Calculated properties

When ZrTi3S8 in R-3m, no. 166 is calculated with SCAN (remark: doubtful: it includes the strain energy of another functional's geometry), the excess enthalpy over a mechanical mixture of Fd-3m TiS2 and Fd-3m ZrS2 is 10.02 meV per atom.